Simulation summary

Compound, Space group, System, Functional, Remark, DOS within ~0.2 eV of E_F [states/eV per atom]
orthorhombic HfO₅W, "Amm2, #38", same cell size and shape as TiWO₅, r2SCAN meta-GGA, doubtful, 0.047